## Heusler Co2MnSi (Fm-3m)
OFR2 results
remark: doubtful: the average over energy may be far from the value at the Fermi level itself, and can even change the other way
spin polarization P close to the Fermi level: 95.49 %

## CoTi3S6 (R-3), neutral Ti vacancy (site 1 of 2), 30 atoms per supercell
r2SCAN+rVV10 results
remark: doubtful
spin polarization P close to the Fermi level: 2.40 %
total spin magnetic moment of the cell: 2.069 μB

## Zn3FeY4 (P4/mmm), Mg-for-Zn substitution (14-fold site), 1-in-12 replacement
r2SCAN meta-GGA results
spin polarization P close to the Fermi level: -17.17 %

## CuFr2F6 (Fm-3m), neutral O interstitial, 36 atoms per supercell
r2SCAN+rVV10 results
spin polarization P close to the Fermi level: 99.52 %
total spin magnetic moment of the cell: 2 μB
maximum local spin moment: 2.210 μB

## half-Heusler SnNiU, Zn-for-Ni substitution, 1-in-8 replacement
HSE06 hybrid DFT results
spin polarization P close to the Fermi level: 48.37 %
total spin magnetic moment of the cell: 17.4 μB
maximum local spin moment: 1.937 μB

## Ti4Pt3 (R-3), Mn substituting for Ti (site 2 of 3), 1 in 16
HSE03 results
spin polarization P close to the Fermi level: -0.69 %
total spin magnetic moment of the cell: 1.578 μB
maximum local spin moment: 4.206 μB

## Al4Cu3Co(110) slab (P4/mmm), thickness t = 4.1 Å
r2SCAN+rVV10 results
remark: doubtful
spin polarization P close to the Fermi level: -22.94 %

## InCoF6 (R-3), neutral Co vacancy, 32-atom cell
r2SCAN meta-GGA results
spin polarization P close to the Fermi level: -72.70 %
total spin magnetic moment of the cell: 15 μB
maximum local spin moment: 3.394 μB

## Ga2Pd3Mn(110) slab (P4/mmm), thickness t = 6.6 Å
DFT (PBEsol) results
spin polarization P close to the Fermi level: -22.49 %
maximum local spin moment: 4.121 μB

## Cu2AgNi(11-20) slab (R3m), thickness t = 3.9 Å
r2SCAN meta-GGA results
remark: doubtful
spin polarization P close to the Fermi level: -51.07 %

## Ba2TmNbO6 (Fm-3m)
r2SCAN meta-GGA results
spin polarization P close to the Fermi level: -100 %
maximum local spin moment: 1.885 μB

## FeRu2HfC (P4/mmm), neutral Fe vacancy, 30 atoms per supercell
r2SCAN meta-GGA results
spin polarization P close to the Fermi level: -19.66 %
maximum local spin moment: 2.147 μB